According to LAK on r²SCAN geometries, an In atom (with a share of the trapped electrons; neighbours O at 2.08, 2.10, 2.12 and 2.19 Å; nearest metal In at 3.00 Å; 1.97 Å from the defect) at an O vacancy (charge 0; the missing O was bonded to 3 In and 1 Ga; nearest metals In at 1.6 Å, In at 2.0 Å, Ga at 2.4 Å, In at 2.4 Å and In at 3.7 Å) in non-crystalline In-Ga oxide of metal composition In:Ga = 1:1 (remark: such values missed their lab check, which had only other elements; a learned potential made the glass) has a C_Q (e²qQ/h) of ¹¹⁵In of 193 MHz and an asymmetry parameter η of the electric field gradient tensor of 0.81.

At the level of a mean-field microkinetic model on optB88-vdW//rev-vdW-DF2 (worse than guessing on published processes), thermal ALD of ZrSi2 on Si-terminated ZrSi2(021) (axes c < a < b) from ZrBr4, then SiH4 (doses: 10 Pa for 2 s then 100 Pa for 10 s, with 5 s purges) (remark: this model missed its lab check; some by-products' volatility is assumed; self-limited growth) shows a net Si atom uptake per ALD cycle at 400 °C of 0.82 atoms/nm² and a net Zr atom uptake per ALD cycle at 400 °C of 0.41 atoms/nm².

At the r²SCAN + transition-state theory with a kT/h prefactor level, a Si₂Ge-back-bonded Ge dangling bond near the interface of SiO$_{2}$ with strain-free Si$_{0.5}$Ge$_{0.5}$(001) (0.5 Å into the Si0.5Ge0.5 from interface 2, total charge +1, reaction: Ge-H + H on an anion → bare Ge + H2) (remark: one path at one site in one model; the same calculation in HSE06 missed its lab check) shows a log10(k$_{f}$/s⁻¹) with zero-point energy correction at 125 °C of 8.2, a log10(k$_{f}$/s⁻¹) with zero-point energy correction at 400 °C of 10.4, a decadic logarithm of the ZPVE-corrected rate constant of the reverse reaction in s⁻¹ at 125 °C of 9.7 and a decadic logarithm of the ZPVE-corrected rate constant of the reverse reaction in s⁻¹ at 400 °C of 11.2.

According to ωB97X-D3(BJ), the transition state of the gas-phase ligand exchange RuF5 + SiH2I2 → RuF4I + SiH2FI (quartet path, step 3 of 3) has an imaginary frequency ν‡ (absolute value) of 25 cm^-1, a Hirshfeld charge of the first reactant fragment of -0.27 e and an integrated spin density on the atoms of reactant 1 of 2.05.